DFT results

Th2HfSi2 (P4/mbm, no. 127) / r²SCAN / computed band gap 0.00 eV